Computed values

Task: estimate the harmonic transition-state theory on RPBE//rev-vdW-DF2 result for the surface step Si3H8* + F* → SiH3SiH2SiH2* + HF* on the Si-terminated TaSi2(10-12) surface carrying 15.7 preadsorbed F per nm² (supercell area of 1.53 nm²) (remark: the surface itself rearranges; the layer rearranges into a lower form than its reference; an adsorbed state may be short-lived; it may split as it lands; the layer rearranges into a higher form than its reference, and a lower one may exist; the layer has a lower arrangement that the search missed; the barrier may be far too high, as the path may not begin at the reactant's lowest pose; the search may have missed a lower arrangement of the layer; may include a further rebuilding of the surface).
Answer: lg(k_f/s⁻¹) at 200 °C, site-normalised, unit coverages -26.0, lg(k_f/s⁻¹) at 300 °C, site-normalised, unit coverages -19.2 and lg(k_f/s⁻¹) at 400 °C, site-normalised, unit coverages -14.5

Task: estimate the harmonic transition-state theory on r²SCAN+rVV10//rev-vdW-DF2 result for the reaction Ru(acac)2(CO)2* + H* → Ru(acac)(CO)2* + Hacac* on Al-terminated RuAl(100) (Hacac: acetylacetone (enol), acac: acetylacetonate) (remark: the same calculation in rev-vdW-DF2 missed its lab check on barriers; the barrier may be too low, as DFT didn't follow the whole path; the barrier may be far too high, as the path may not begin at the reactant's lowest pose; only an estimate, as no saddle converged).
Answer: lg(k_f/s⁻¹) at 200 °C, site-normalised, unit coverages -3.6, lg(k_f/s⁻¹) at 300 °C, site-normalised, unit coverages -0.5 and lg(k_f/s⁻¹) at 400 °C, site-normalised, unit coverages 1.8

Task: estimate the harmonic transition-state theory on rev-vdW-DF2 result for the decomposition of surface-bound Ir acetylacetonate, Ir(acac)* → Ir(CH3C(O)CHC(CH2)O)* + H*, on Ir(100) (acac: acetylacetonate) (remark: this method missed its lab check on barriers).
Answer: log₁₀ of the forward rate constant k_f (s⁻¹) at 200 °C 7.9, log₁₀ of the forward rate constant k_f (s⁻¹) at 300 °C 8.8, log₁₀ of the forward rate constant k_f (s⁻¹) at 400 °C 9.4 and log10 of the reverse rate coefficient in s⁻¹ per surface site at 300 °C, for unit coverages of the reacting species 3.5

Q: What does harmonic transition-state theory on optB88-vdW//rev-vdW-DF2 give for the reaction Ni(dmap)2* → Ni(CH3N(CH3)CHCH(CH3)O)(dmap)* + H* on Ni/Si-terminated NiSi(111) precovered with 2.6 H per nm² (1.54 nm² cell, dmap: 1-dimethylamino-2-propoxide) (remark: the same calculation in rev-vdW-DF2 missed its lab check on clean surfaces' barriers; may be too fast, as any rise to the separated fragments isn't counted; further bonds break past the saddle)?
A: The log₁₀ of the forward rate constant k_f (s⁻¹) at 200 °C is -7.1, the log₁₀ of the forward rate constant k_f (s⁻¹) at 300 °C is -3.4, the log₁₀ of the forward rate constant k_f (s⁻¹) at 400 °C is -0.8 and the log₁₀ of the reaction probability per gas-surface collision at 300 °C, without blocking by the layer is 0.0.